Calculations on Sc2TiO5 (Cmcm) (ion: H, by: interstitial, directions: 1) with r²SCAN (on a learned potential's structures, which DFT didn't relax again where its forces were small, with any size correction from that potential's own relaxations) yield a diffusion barrier of interstitial hydrogen along the most favourable path of 0.497 eV.